hybrid DFT (HSE06) run on SnPb3Se2Te2 in No. 1, Bi_Te (next to 4 Pb and 2 Sn), on 1 of 8 sublattice sites finished: calculated max. energy gap near E_F = 0.353 eV, calculated ε(lowest unoccupied) − ε(highest occupied) = 0.000 eV